Calculated properties

bare β-Ga2O3(010), reaction Ga* + BBr3(g) → [1 B in Ga's place]* + GaBr3(g) at a top Ga atom (originally bonded to 3 O), 1.37 nm² cell; HSE06-D3(BJ)//r2SCAN+rVV10 (remark: not checked against measurements; the surface is metastable, as it has a lower form); conversion reaction energy -3.06 eV
(100)-oriented MgO with a clean surface, reaction Mg* + NbF5(g) → [1 Nb in Mg's place, with 3 F adsorbed]* + MgF2(g) at a top Mg atom (originally bonded to 5 O), 1.41 nm² surface cell; ωB97M-V//r2SCAN+rVV10 (remark: not checked against measurements); conversion reaction energy 0.14 eV
clean (0001)-oriented α-Al2O3 slab, reaction Al* + TaCl5(g) → [1 Ta in Al's place, with 2 Cl adsorbed]* + AlCl3(g) at a top Al atom (originally bonded to 3 O), 1.37 nm² surface cell; rev-vdW-DF2//r2SCAN+rVV10 (remark: not checked against measurements); conversion reaction energy -2.04 eV
bare amorphous HfO2 surface, reaction Hf* + WCl6(g) → [1 W in Hf's place, with 2 Cl adsorbed]* + HfCl4(g) at a top Hf atom (originally bonded to 5 O), 1.19 nm² surface cell; rev-vdW-DF2//r2SCAN+rVV10 (remark: not checked against measurements; one patch of a glass that a learned potential made); conversion reaction energy -2.99 eV
pristine rutile TiO2(110), reaction Ti* + MoF6(g) → [1 Mo in Ti's place, with 2 F adsorbed]* + TiF4(g) at a top Ti atom (originally bonded to 5 O), 1.15 nm² surface cell; ωB97M-V//r2SCAN+rVV10 (remark: not checked against measurements; sensitive to the slab's thickness); conversion reaction energy -2.73 eV
bare (10-10) surface of wurtzite ZnO, reaction Zn* + SiBr4(g) → [1 Si in Zn's place, with 2 Br adsorbed]* + ZnBr2(g) at a top Zn atom (originally bonded to 3 O), 1.34 nm² surface cell; ωB97M-V//r2SCAN+rVV10 (remark: not checked against measurements); conversion reaction energy -4.05 eV
bare bixbyite In2O3(111), reaction In* + BBr3(g) → [1 B in In's place]* + InBr3(g) at a top In atom (originally bonded to 5 O), 1.78 nm² cell; rev-vdW-DF2//r2SCAN+rVV10 (remark: not checked against measurements); conversion reaction energy -1.03 eV
pristine rutile SnO2(110), reaction Sn* + ZrCl4(g) → [1 Zr in Sn's place]* + SnCl4(g) at a top Sn atom (originally bonded to 5 O), 1.29 nm² surface cell; HSE06-D3(BJ)//r2SCAN+rVV10 (remark: not checked against measurements; sensitive to the slab's thickness); conversion reaction energy -1.08 eV